Simulation summary

We ran scalar-relativistic PBE0 on an isolated system of one neutral barium atom and one neutral thallium atom (lowest electronic state found, spin-unrestricted) (remark: unlike r2SCAN's) and found that its net number of unpaired spins at a separation of 0.8 Å is 5 and its net number of unpaired spins at a separation of 1 Å is 3. When an isolated system of one neutral lithium atom and one neutral zirconium atom (lowest electronic state found, spin-unrestricted) is calculated with scalar-relativistic r2SCAN, the net number of unpaired spins at a separation of 2 Å is 5, the net number of unpaired spins at a separation of 2.2 Å is 3 and the net number of unpaired spins at a separation of 2.4 Å is 3. When an isolated system of one neutral helium atom and one neutral hafnium atom (lowest electronic state found, spin-unrestricted) is calculated with scalar-relativistic r2SCAN, the net number of unpaired spins at a separation of 2.4 Å is 2, the net number of unpaired spins at a separation of 2.6 Å is 2, the net number of unpaired spins at a separation of 2.8 Å is 2, the net number of unpaired spins at a separation of 3 Å is 2 and the net number of unpaired spins at a separation of 3.25 Å is 2. We ran scalar-relativistic r2SCAN on an isolated system of one neutral neon atom and one neutral arsenic atom (lowest electronic state found, spin-unrestricted) and found that its net number of unpaired spins at a separation of 0.45 Å is 1, its net number of unpaired spins at a separation of 0.5 Å is 1, its net number of unpaired spins at a separation of 0.6 Å is 1, its net number of unpaired spins at a separation of 0.7 Å is 1, its net number of unpaired spins at a separation of 0.8 Å is 1 and its net number of unpaired spins at a separation of 0.9 Å is 1. When an isolated system of one neutral potassium atom and one neutral germanium atom (lowest electronic state found, spin-unrestricted) is calculated with scalar-relativistic ωB97M-V (remark: unlike r2SCAN's), the net number of unpaired spins at a separation of 0.3 Å is 1 and the net number of unpaired spins at a separation of 0.5 Å is 1. We ran scalar-relativistic Hartree-Fock on an isolated pair of neutral Ne and V atoms (lowest electronic state found, spin-unrestricted) (remark: unlike r2SCAN's) and found that its net number of unpaired spins at a separation of 1.4 Å is 3, its net number of unpaired spins at a separation of 1.5 Å is 3, its net number of unpaired spins at a separation of 1.6 Å is 3, its net number of unpaired spins at a separation of 1.8 Å is 3, its net number of unpaired spins at a separation of 2 Å is 3 and its net number of unpaired spins at a separation of 2.2 Å is 3. We ran scalar-relativistic r2SCAN on an isolated system of one neutral antimony atom and one neutral tellurium atom (lowest electronic state found, spin-unrestricted) and found that its net number of unpaired spins at a separation of 0.35 Å is 1, its net number of unpaired spins at a separation of 0.4 Å is 1, its net number of unpaired spins at a separation of 0.45 Å is 1, its net number of unpaired spins at a separation of 0.5 Å is 1, its net number of unpaired spins at a separation of 0.6 Å is 1 and its net number of unpaired spins at a separation of 0.7 Å is 5. We ran scalar-relativistic CCSD(T) on an isolated system of one neutral magnesium atom and one neutral aluminum atom (lowest electronic state found, spin-unrestricted) (remark: unlike r2SCAN's) and found that its net number of unpaired spins at a separation of 2 Å is 1. We ran scalar-relativistic r2SCAN on an isolated pair of neutral Si and Sr atoms (lowest electronic state found, spin-unrestricted) and found that its net number of unpaired spins at a separation of 1.1 Å is 0.00, its net number of unpaired spins at a separation of 1.2 Å is 0.00, its net number of unpaired spins at a separation of 1.3 Å is 0.00, its net number of unpaired spins at a separation of 1.4 Å is 0.00, its net number of unpaired spins at a separation of 1.5 Å is 0.00 and its net number of unpaired spins at a separation of 1.6 Å is 0.00. We ran scalar-relativistic Hartree-Fock on an isolated system of one neutral beryllium atom and one neutral osmium atom (lowest electronic state found, spin-unrestricted) (remark: unlike r2SCAN's) and found that its net number of unpaired spins at a separation of 1.8 Å is 4. We ran scalar-relativistic r2SCAN on an isolated system of one neutral rubidium atom and one neutral iodine atom (lowest electronic state found, spin-unrestricted) and found that its net number of unpaired spins at a separation of 0.3 Å is 2, its net number of unpaired spins at a separation of 0.35 Å is 2, its net number of unpaired spins at a separation of 0.4 Å is 0.00, its net number of unpaired spins at a separation of 0.45 Å is 2, its net number of unpaired spins at a separation of 0.5 Å is 6 and its net number of unpaired spins at a separation of 0.6 Å is 2. When an isolated system of one neutral helium atom and one neutral bromine atom (lowest electronic state found, spin-unrestricted) is calculated with scalar-relativistic r2SCAN, the net number of unpaired spins at a separation of 2.2 Å is 1, the net number of unpaired spins at a separation of 2.4 Å is 1, the net number of unpaired spins at a separation of 2.6 Å is 1 and the net number of unpaired spins at a separation of 2.8 Å is 1. When an isolated system of one neutral chromium atom and one neutral thallium atom (lowest electronic state found, spin-unrestricted) is calculated with scalar-relativistic Hartree-Fock (remark: unlike r2SCAN's), the net number of unpaired spins at a separation of 2.4 Å is 7 and the net number of unpaired spins at a separation of 2.6 Å is 7. When an isolated system of one neutral zinc atom and one neutral gold atom (lowest electronic state found, spin-unrestricted) is calculated with scalar-relativistic r2SCAN, the net number of unpaired spins at a separation of 0.35 Å is 3, the net number of unpaired spins at a separation of 0.4 Å is 3, the net number of unpaired spins at a separation of 0.45 Å is 3, the net number of unpaired spins at a separation of 0.5 Å is 1, the net number of unpaired spins at a separation of 0.6 Å is 1 and the net number of unpaired spins at a separation of 0.7 Å is 1. We ran scalar-relativistic r2SCAN on an isolated system of one neutral helium atom and one neutral gold atom (lowest electronic state found, spin-unrestricted) and found that its net number of unpaired spins at a separation of 0.1 Å is 1, its net number of unpaired spins at a separation of 0.125 Å is 1, its net number of unpaired spins at a separation of 0.15 Å is 1, its net number of unpaired spins at a separation of 0.2 Å is 1, its net number of unpaired spins at a separation of 0.25 Å is 1 and its net number of unpaired spins at a separation of 0.3 Å is 1. When an isolated system of one neutral neon atom and one neutral bismuth atom (lowest electronic state found, spin-unrestricted) is calculated with scalar-relativistic r2SCAN, the net number of unpaired spins at a separation of 3.25 Å is 3 and the net number of unpaired spins at a separation of 3.5 Å is 3. We ran scalar-relativistic r2SCAN on an isolated pair of neutral Si and Lu atoms (lowest electronic state found, spin-unrestricted) (remark: spin-contaminated, so the true ground state's may differ) and found that its net number of unpaired spins at a separation of 2.2 Å is 1. We ran scalar-relativistic r2SCAN on an isolated system of one neutral phosphorus atom and one neutral tantalum atom (lowest electronic state found, spin-unrestricted) and found that its net number of unpaired spins at a separation of 0.25 Å is 0.00, its net number of unpaired spins at a separation of 0.3 Å is 0.00, its net number of unpaired spins at a separation of 0.35 Å is 0.00, its net number of unpaired spins at a separation of 0.4 Å is 0.00, its net number of unpaired spins at a separation of 0.45 Å is 2 and its net number of unpaired spins at a separation of 0.5 Å is 0.00. We ran scalar-relativistic r2SCAN on an isolated system of one neutral lutetium atom and one neutral osmium atom (lowest electronic state found, spin-unrestricted) and found that its net number of unpaired spins at a separation of 0.6 Å is 1, its net number of unpaired spins at a separation of 0.7 Å is 1, its net number of unpaired spins at a separation of 0.8 Å is 1, its net number of unpaired spins at a separation of 0.9 Å is 1, its net number of unpaired spins at a separation of 1 Å is 1 and its net number of unpaired spins at a separation of 1.1 Å is 1. We ran scalar-relativistic Hartree-Fock on an isolated system of one neutral chromium atom and one neutral gallium atom (lowest electronic state found, spin-unrestricted) (remark: unlike r2SCAN's) and found that its net number of unpaired spins at a separation of 2 Å is 7, its net number of unpaired spins at a separation of 2.2 Å is 7 and its net number of unpaired spins at a separation of 2.4 Å is 7. We ran scalar-relativistic ωB97M-V on an isolated system of one neutral strontium atom and one neutral lutetium atom (lowest electronic state found, spin-unrestricted) (remark: unlike r2SCAN's) and found that its net number of unpaired spins at a separation of 0.5 Å is 1 and its net number of unpaired spins at a separation of 0.6 Å is 1. When an isolated system of one neutral cadmium atom and one neutral barium atom (lowest electronic state found, spin-unrestricted) is calculated with scalar-relativistic Hartree-Fock (remark: unlike r2SCAN's), the net number of unpaired spins at a separation of 0.6 Å is 2 and the net number of unpaired spins at a separation of 0.7 Å is 4. We ran scalar-relativistic r2SCAN on an isolated pair of neutral Al and Y atoms (lowest electronic state found, spin-unrestricted) and found that its net number of unpaired spins at a separation of 0.5 Å is 2, its net number of unpaired spins at a separation of 0.6 Å is 0.00, its net number of unpaired spins at a separation of 0.7 Å is 0.00, its net number of unpaired spins at a separation of 0.8 Å is 0.00, its net number of unpaired spins at a separation of 0.9 Å is 4 and its net number of unpaired spins at a separation of 1 Å is 4. We ran scalar-relativistic r2SCAN on an isolated system of one neutral scandium atom and one neutral antimony atom (lowest electronic state found, spin-unrestricted) and found that its net number of unpaired spins at a separation of 2.4 Å is 0.00.